First-principles data

r²SCAN run on Au2In4Sn (space group I4mm), -2.4% strain applied along the [001] axis finished: strain averaged over the two transverse directions = 1.124 %
HSE12s run on CdNi2 (space group Pnma) (remark: doubtful: the cell isn't fully relaxed) finished: computed electronic band gap = 0.0 eV
HSE06 run on TiZrBi (space group P4/nmm) finished: ΔE_f = -0.2 eV/atom
HSEsol run on Al2TeSe, 2D sheet (remark: doubtful) finished: electron affinity χ = 3.7 eV